Computed values

r2SCAN+rVV10 run on hydroxylated β-Ga2O3(010), with 5.8 terminal OH and 5.8 bridging OH per nm², etch step *Ga + *OH + HF(g) → *Ga-F + H2O(g) (HF turning OH into H2O), supercell cross-section 1.37 nm² finished: Ga-F distance at the transition state (a bond that the reaction forms) = 2.40 Å, O-H distance at the transition state (a bond that the reaction forms) = 1.32 Å, F-H distance at the transition state (a bond that the reaction breaks) = 1.08 Å, O-Ga distance at the transition state (a bond that the reaction breaks) = 1.91 Å